We ran DFT (r2SCAN) on TaZrK$_2$N$_6$ (Fm-3m) and found that its mean density of states in a window of roughly ±0.2 eV centred on E$_F$ is 1.190 states/eV per atom, its single-crystal elastic constant C11 is 301.9 GPa, its single-crystal elastic constant C12 is 44.72 GPa and its single-crystal elastic constant C44 is -14.47 GPa.

We ran DFT (LDA) on Zn$_4$Au$_4$Ge (I4/mmm) (lattice fixed to that of Au$_4$Ag$_4$Ge) and found that its mean density of states in a window of roughly ±0.2 eV centred on E$_F$ is 0.279 states/eV per atom.